Computed values

H3PO4-assisted Si-N hydrolysis step in aqueous etching of SiCN (modeled by the SiF3-N(CH3)SiH3 cluster), 3 extra explicit H2O, [etchant] = 1 M, associative pathway by PBE0-D3(BJ)/SMD//B3LYP-D4 (remark: this method missed its lab check) => Gibbs free energy of the reactant complex relative to the separated reactants at 25 °C 27.0 kJ/mol, ΔG‡(TS1) vs. separated reactants (Si–O formation, 25 °C) 35.9 kJ/mol, Gibbs free energy of the first intermediate (adduct) relative to the separated reactants at 25 °C 13.3 kJ/mol, ΔG(TS2, 2 H transfers) vs. separated reactants at 25 °C 31.5 kJ/mol, relative free energy at 25 °C of the adduct formed as the second intermediate, with the sum of the isolated reactants set to zero -17.3 kJ/mol, Gibbs free energy of TS3 (Si-O bond formation) relative to the separated reactants at 25 °C 6.7 kJ/mol
aqueous cleavage of the Si-C bond of Si(OH)3-CF3 (a cluster model of a low-k film, as made or after a plasma) by HF, 3 extra explicit H2O, [etchant] = 1 M, associative pathway by LC-ωPBE-D3(BJ)/SMD//B3LYP-D4 (remark: this method missed its lab check) => Gibbs free energy of the reactant complex relative to the separated reactants at 25 °C 16.6 kJ/mol, Gibbs free energy of the first transition state (Si-F bond formation and 2 H transfers) relative to the separated reactants at 25 °C 32.8 kJ/mol, relative Gibbs energy of the intermediate adduct (25 °C, separated reactants taken as zero) 4.2 kJ/mol, ΔG(TS2) vs. separated reactants (Si–C scission, 3 H transfers, 25 °C) 91.8 kJ/mol, Gibbs free energy change from the separated reactants to the product complex at 25 °C -121.3 kJ/mol
HBr attack on a Cd(OH)(H2O)2-SH cluster representing CdS with Cd–S bond rupture in aqueous medium, 3 extra explicit H2O, [preassociated etchant] = 1 M, via initial coordination of the entering group to the metal by r2SCAN-D4/SMD//B3LYP-D4 (remark: this method missed its lab check; includes the metal's uptake of water; the metal may hold too few waters) => Gibbs free energy of the reactant complex relative to the separated reactants at 25 °C -66.5 kJ/mol, ΔG‡(TS1) vs. separated reactants (Cd–Br formation, 25 °C) -59.7 kJ/mol, ΔG(separated reactants → intermediate) at 25 °C, with the bond still intact and a new ligand other than water on the metal -86.8 kJ/mol, ΔG‡(TS2) with respect to the separated reactants for Cd–S bond scission at 25 °C -33.0 kJ/mol, Gibbs free energy change from the separated reactants to the product complex at 25 °C -44.7 kJ/mol
Si–O bond cleavage in the borosilicate glass cluster model Si(OH)3–OB(OH)3⁻ by aqueous H2PO4⁻, 3 extra explicit H2O, [etchant] = 1 M, associative pathway by LC-ωPBE-D3(BJ)/SMD//B3LYP-D4 (remark: this method missed its lab check; continuum solvation is poor at so high a charge) => Gibbs free energy of the reactant complex relative to the separated reactants at 25 °C -4.9 kJ/mol, ΔG at 25 °C from the separated reactants to the first transition state (Si–O bond formation with hydrogen transfer) 44.8 kJ/mol, relative Gibbs energy of the intermediate adduct (25 °C, separated reactants taken as zero) 33.3 kJ/mol, ΔG‡(TS2) with respect to the separated reactants for Si–O bond scission at 25 °C 35.5 kJ/mol, Gibbs free energy change from the separated reactants to the product complex at 25 °C 9.3 kJ/mol
the aqueous cleavage of the Si-O bond of Si(OH)2F-OSiH3 (a cluster model of SiO2) by water, 2 further explicit waters, in pure water, associative path by ωB97M-V/SMD//B3LYP-D4 (remark: this method missed its lab check) => Gibbs free energy of the reactant complex relative to the separated reactants at 25 °C 10.1 kJ/mol, ΔG‡(TS1) vs. separated reactants (Si–O formation, 25 °C) 38.9 kJ/mol, Gibbs free energy of the first intermediate (adduct) relative to the separated reactants at 25 °C 35.9 kJ/mol, relative free energy at 25 °C of the adduct formed as the second intermediate, with the sum of the isolated reactants set to zero 62.2 kJ/mol, free energy of adduct intermediate IM3 with respect to the isolated reactants at 25 °C 49.9 kJ/mol, ΔG_TS4 relative to the sum of the isolated reactants (Si-O scission, T = 25 °C) 51.1 kJ/mol
aqueous-phase oxidation of the Si-Si bond of SiH3-SiH3 (Si cluster model) by HO2⁻, 6 additional explicit water molecules, 1 M etchant, stepwise oxidation by ωB97M-V/C-PCM//B3LYP-D4 (remark: this method missed its lab check) => Gibbs free energy of the reactant complex relative to the separated reactants at 25 °C 23.7 kJ/mol, ΔG‡(TS1) vs. separated reactants (Si–O formation, 25 °C) 30.7 kJ/mol, free energy of the intermediate before bond cleavage with respect to the isolated reactants at 25 °C 19.0 kJ/mol, Gibbs free energy change from the free reactants to the second transition state (Si–O bond forms as the Si–Si and O–O bonds break) at 25 °C 60.5 kJ/mol, Gibbs free energy change from the separated reactants to the product complex at 25 °C -505.6 kJ/mol
the aqueous cleavage of the Si-O bond of SiH2(OSiH3)-OSiH3 (a cluster model of hydrogen silsesquioxane) by F⁻, 3 further explicit waters, etchant at 1 mol/L, associative path by r2SCAN-D4/SMD//B3LYP-D4 (remark: this method missed its lab check) => Gibbs free energy of the reactant complex relative to the separated reactants at 25 °C 24.0 kJ/mol, relative Gibbs energy of the intermediate adduct (25 °C, separated reactants taken as zero) 21.2 kJ/mol, Gibbs free energy change from the separated reactants to the product complex at 25 °C 29.5 kJ/mol
the aqueous cleavage of the Si-Si bond of Si(SiH3)F2-SiH3 (a cluster model of silicon) by HF2⁻, no further explicit waters, etchant at 1 mol/L, associative path by DLPNO-CCSD(T)/CBS//B3LYP-D4 plus ωB97M-V/SMD solvation (remark: this method missed its lab check; with so few waters the separated reactants lie too high, so the etchant seems too reactive) => Gibbs free energy of the reactant complex relative to the separated reactants at 25 °C 24.0 kJ/mol, relative Gibbs energy of the intermediate adduct (25 °C, separated reactants taken as zero) -14.1 kJ/mol, G_rel(TS2) for Si-Si scission and H transfer (T = 25 °C, isolated reactants = 0) 48.5 kJ/mol, Gibbs free energy change from the separated reactants to the product complex at 25 °C -159.5 kJ/mol
aqueous silicon–hydrogen bond oxidation in the SiH(SiH3)(OH)–H cluster model of Si with H2O2 as the oxidizer, 3 additional explicit water molecules, 1 M etchant, stepwise oxidation by PBE0-D3(BJ)/SMD//B3LYP-D4 (remark: this method missed its lab check) => Gibbs free energy of the reactant complex relative to the separated reactants at 25 °C 20.9 kJ/mol, relative Gibbs energy of the intermediate adduct (25 °C, separated reactants taken as zero) 68.9 kJ/mol, Gibbs free energy of TS2 (H–O formation, Si–H and O–O cleavage, H transfer) relative to the separated reactants at 25 °C 102.1 kJ/mol, Gibbs free energy change from the separated reactants to the product complex at 25 °C -424.6 kJ/mol
Si-O bond breaking by H3PO4(aq) plus H3O⁺(aq) in SiO2 modeled as a Si(OSiH3)2(OH)-OSiH3 cluster, microsolvated by 3 additional H2O, c(preassociated etchant) = 1 mol/L, associative path by r2SCAN-D4/SMD//B3LYP-D4 (remark: this method missed its lab check) => Gibbs free energy of the reactant complex relative to the separated reactants at 25 °C 30.8 kJ/mol, ΔG‡(TS1) vs. separated reactants (Si–O formation, 25 °C) 63.5 kJ/mol, Gibbs free energy of the first intermediate (adduct) relative to the separated reactants at 25 °C 54.6 kJ/mol, free energy of the hydrogen-transfer transition state TS2 with respect to the isolated reactants at 25 °C 73.8 kJ/mol, relative free energy at 25 °C of the adduct formed as the second intermediate, with the sum of the isolated reactants set to zero 74.0 kJ/mol, free energy of adduct intermediate IM3 with respect to the isolated reactants at 25 °C 73.5 kJ/mol
aqueous silicon–hydrogen bond oxidation in the Si(SiH3)3–H cluster model of Si with H2O2 as the oxidizer, single-step oxidation in 1 M etchant, 3 extra water molecules treated explicitly by ωB97M-V/C-PCM//B3LYP-D4 (remark: this method missed its lab check) => Gibbs free energy of the reactant complex relative to the separated reactants at 25 °C 33.0 kJ/mol, transition-state free energy relative to infinitely separated reactants at 25 °C (Si–O and H–O bonds form as Si–H and O–O bonds break) 151.1 kJ/mol, Gibbs free energy change from the separated reactants to the product complex at 25 °C -375.3 kJ/mol
Si-Si bond oxidation in an aqueous medium with HO2⁻ as the oxidant (silicon represented by a Si(SiH3)(OH)2-SiH3 cluster), 2 additional explicit water molecules, 1 M etchant, stepwise oxidation by ωB97M-V/SMD//B3LYP-D4 (remark: this method missed its lab check) => Gibbs free energy of the reactant complex relative to the separated reactants at 25 °C -3.5 kJ/mol, ΔG‡(TS1) vs. separated reactants (Si–O formation, 25 °C) 14.4 kJ/mol, relative Gibbs energy of the intermediate adduct (25 °C, separated reactants taken as zero) -0.9 kJ/mol, TS2 free energy relative to the sum of the isolated reactants (Si-O forms as Si-Si and O-O break with H transfer, T = 25 °C) 12.1 kJ/mol, Gibbs free energy change from the separated reactants to the product complex at 25 °C -553.5 kJ/mol
the aqueous cleavage of the Si-O bond of SiF-O at a bridgehead of the cage Si(OSiH2O)3SiH (a cluster model of SiO2) by H3PO4, 3 further explicit waters, etchant at 1 mol/L, associative path by LC-ωPBE-D3(BJ)/SMD//B3LYP-D4 (remark: this method missed its lab check) => Gibbs free energy of the reactant complex relative to the separated reactants at 25 °C 31.0 kJ/mol, ΔG‡(TS1) vs. separated reactants (Si–O formation, 25 °C) 58.7 kJ/mol, relative Gibbs energy of the intermediate adduct (25 °C, separated reactants taken as zero) 45.1 kJ/mol, Gibbs energy of the Si–O cleavage/H-transfer transition state TS2 at 25 °C relative to the reactants at infinite separation 55.1 kJ/mol, Gibbs free energy change from the separated reactants to the product complex at 25 °C 14.4 kJ/mol
rupture of the Si–N linkage of Si(OH)F2-NHSiH3, a molecular model of silicon nitride, by F⁻ together with NH4⁺ in aqueous medium, microsolvated by 3 additional H2O, c(preassociated etchant) = 1 mol/L, associative path by ωB97M-V/C-PCM//B3LYP-D4 (remark: this method missed its lab check) => Gibbs free energy of the reactant complex relative to the separated reactants at 25 °C 11.4 kJ/mol, ΔG‡(TS1) vs. separated reactants (Si–F formation, 25 °C) 23.2 kJ/mol, Gibbs free energy of the first intermediate (adduct) relative to the separated reactants at 25 °C -14.0 kJ/mol, ΔG(TS2, 2 H transfers) vs. separated reactants at 25 °C 30.8 kJ/mol, relative free energy at 25 °C of the adduct formed as the second intermediate, with the sum of the isolated reactants set to zero 10.0 kJ/mol, free energy of adduct intermediate IM3 with respect to the isolated reactants at 25 °C 19.0 kJ/mol
aqueous oxidation of the Si-Si bond of SiH-Si at a corner of a ten-atom cage cut from silicon and capped with H, as on a (111) face (a cluster model of silicon) by peracetic acid with HF, nonconcerted oxidation, 3 additional explicit H₂O, 1 M preformed etchant complex by r2SCAN-D4/SMD//B3LYP-D4 (remark: this method missed its lab check) => Gibbs free energy of the reactant complex relative to the separated reactants at 25 °C 26.2 kJ/mol, relative Gibbs energy of the intermediate adduct (25 °C, separated reactants taken as zero) 98.4 kJ/mol, TS2 free energy relative to the sum of the isolated reactants (Si-O forms as Si-Si and O-O break with H transfer, T = 25 °C) 84.8 kJ/mol, Gibbs free energy change from the separated reactants to the product complex at 25 °C -425.6 kJ/mol
the aqueous cleavage of the Si-O bond of SiF-O at a corner of the prism Si6O9, on the edge between its two triangles, whose other corners bear H (a cluster model of SiO2) by HF with H3O⁺, 3 further explicit waters, etchant at 1 mol/L, its parts already together, associative path by ωB97M-V/SMD//B3LYP-D4 (remark: this method missed its lab check) => Gibbs free energy of the reactant complex relative to the separated reactants at 25 °C 39.8 kJ/mol, ΔG at 25 °C from the separated reactants to the first transition state (Si–F bond formation with hydrogen transfer) 58.1 kJ/mol, relative Gibbs energy of the intermediate adduct (25 °C, separated reactants taken as zero) 49.2 kJ/mol, Gibbs energy of the Si–O cleavage/H-transfer transition state TS2 at 25 °C relative to the reactants at infinite separation 63.3 kJ/mol, Gibbs free energy change from the separated reactants to the product complex at 25 °C 19.8 kJ/mol
NH3-assisted Si-N hydrolysis step in aqueous etching of SiCN (modeled by the Si(CH3)(OH)2-NHSiH3 cluster), 3 extra explicit H2O, [etchant] = 1 M, associative pathway by PBE0-D3(BJ)/SMD//B3LYP-D4 (remark: this method missed its lab check) => Gibbs free energy of the reactant complex relative to the separated reactants at 25 °C 19.9 kJ/mol, ΔG at 25 °C from the separated reactants to the first transition state (Si–O bond formation with hydrogen transfer) 64.4 kJ/mol, Gibbs free energy of the first intermediate (adduct) relative to the separated reactants at 25 °C 64.4 kJ/mol, free energy of the hydrogen-transfer transition state TS2 with respect to the isolated reactants at 25 °C 74.8 kJ/mol, relative free energy at 25 °C of the adduct formed as the second intermediate, with the sum of the isolated reactants set to zero 44.7 kJ/mol, Gibbs free energy change from the separated reactants to the product complex at 25 °C -19.3 kJ/mol
Si-O bond breaking by H3PO4 in the water-solvated Si(CH3)(OH)2-OSiH3 cluster model of a low-permittivity organosilicate, no added explicit waters, c(etchant) = 1 mol dm⁻³, adduct-free direct pathway by PBE0-D3(BJ)/SMD//B3LYP-D4 (remark: this method missed its lab check) => Gibbs free energy of the reactant complex relative to the separated reactants at 25 °C 3.0 kJ/mol, ΔG_TS (relative to separated reactants, Si-O formation, Si-O cleavage, H transfer, T = 25 °C) 97.5 kJ/mol, Gibbs free energy change from the separated reactants to the product complex at 25 °C 12.2 kJ/mol
H3O⁺-promoted hydrolysis in water of the Zr-O bond in Zr(OSiH3)2(OH)-OSiH3, a cluster model of zirconium silicate, extra explicit H2O: 3, etchant: 1 mol/L, reaction type: hydrolysis by ωB97M-V/C-PCM//B3LYP-D4 (remark: this method missed its lab check; includes the metal's uptake of water; the metal may hold too few waters; forms with a further bridge, which can be much lower, were left out) => Gibbs free energy of the reactant complex relative to the separated reactants at 25 °C -61.0 kJ/mol, ΔG_TS relative to the free reactants for Zr–O bond scission at 25 °C -18.2 kJ/mol, Gibbs free energy change from the separated reactants to the product complex at 25 °C -29.3 kJ/mol
Si–O bond cleavage in SiF3-OSi(OH)3 (a cluster model of SiO2) by OH⁻ in aqueous solution, 6 extra explicit H2O, [etchant] = 1 M, associative pathway by r2SCAN-D4/SMD//B3LYP-D4 (remark: this method missed its lab check) => Gibbs free energy of the reactant complex relative to the separated reactants at 25 °C -31.5 kJ/mol, ΔG‡(TS1) vs. separated reactants (Si–O formation, 25 °C) -29.1 kJ/mol, Gibbs free energy of the first intermediate (adduct) relative to the separated reactants at 25 °C -44.3 kJ/mol, ΔG(TS2, 2 H transfers) vs. separated reactants at 25 °C -46.5 kJ/mol, relative free energy at 25 °C of the adduct formed as the second intermediate, with the sum of the isolated reactants set to zero -88.0 kJ/mol, Gibbs free energy of TS3 (Si-O bond formation) relative to the separated reactants at 25 °C -55.5 kJ/mol
the aqueous cleavage of the Si-N bond of Si(NH2)3-NH2 (a cluster model of silicon nitride) by HF, no further explicit waters, etchant at 1 mol/L, associative path by PBE0-D3(BJ)/SMD//B3LYP-D4 (remark: this method missed its lab check) => Gibbs free energy of the reactant complex relative to the separated reactants at 25 °C -29.0 kJ/mol, ΔG at 25 °C from the separated reactants to the first transition state (Si–F bond formation with hydrogen transfer) 14.5 kJ/mol, relative Gibbs energy of the intermediate adduct (25 °C, separated reactants taken as zero) -62.9 kJ/mol, ΔG‡(TS2) with respect to the separated reactants for Si–N bond scission at 25 °C -49.3 kJ/mol, Gibbs free energy change from the separated reactants to the product complex at 25 °C -75.9 kJ/mol
the aqueous oxidation of the Si-Si bond of Si(OH)3-SiH2BH3⁻ (a cluster model of boron-doped silicon) by H2O2, 3 further explicit waters, etchant at 1 mol/L, one-step oxidation by PBE0-D3(BJ)/SMD//B3LYP-D4 (remark: this method missed its lab check) => Gibbs free energy of the reactant complex relative to the separated reactants at 25 °C 13.2 kJ/mol, Gibbs energy of the transition state relative to the separated reactants (2 Si-O bonds form, Si-Si breaks, O-O breaks and 3 H transfers, 25 °C) 107.7 kJ/mol, Gibbs free energy change from the separated reactants to the product complex at 25 °C -514.5 kJ/mol
aqueous oxidation of the Ge-H bond of GeH2(GeH3)-H (a cluster model of germanium) by peracetic acid with HF, 3 additional explicit water molecules, 1 M preassociated etchant, single-step oxidation by PBE0-D3(BJ)/SMD//B3LYP-D4 (remark: this method missed its lab check) => Gibbs free energy of the reactant complex relative to the separated reactants at 25 °C 23.3 kJ/mol, Gibbs energy of activation Δ‡G from separate reactants (T = 25 °C, making Ge–O and H–O, breaking Ge–H and O–O, transferring 2 H) 100.4 kJ/mol, Gibbs free energy change from the separated reactants to the product complex at 25 °C -350.4 kJ/mol
H3PO4 attack on a Cd(OH)(H2O)2-TeH cluster representing CdTe with Cd–Te bond rupture in aqueous medium, pathway with the entering group first bound to the metal, at 1 M etchant with 3 more explicit waters by r2SCAN-D4/SMD//B3LYP-D4 (remark: this method missed its lab check; a structure keeps a stray imaginary mode; includes the metal's uptake of water; the metal may hold too few waters) => Gibbs free energy of the reactant complex relative to the separated reactants at 25 °C -55.1 kJ/mol, ΔG‡(TS1) vs. separated reactants (Cd–O formation, 25 °C) -44.4 kJ/mol, ΔG(separated reactants → intermediate) at 25 °C, with the bond still intact and a new ligand other than water on the metal -66.4 kJ/mol, free energy of the second transition state with respect to the isolated reactants, Cd–O bond making and Cd–Te bond breaking, 25 °C -7.1 kJ/mol, Gibbs free energy change from the separated reactants to the product complex at 25 °C -11.3 kJ/mol